Calculated properties

[DD-RSH-CAM] B3 aluminum phosphide, C_Al: minimum C–P interatomic distance in charge state +1 = 2.00 Å, carbon displacement from the lattice site in the +1 charge state = 0.01 Å, minimum C–P interatomic distance in charge state 0 = 2.00 Å, carbon displacement from the lattice site in the 0 charge state = 0.02 Å, minimum C–P interatomic distance in charge state -1 = 2.04 Å, carbon displacement from the lattice site in the -1 charge state = 0.01 Å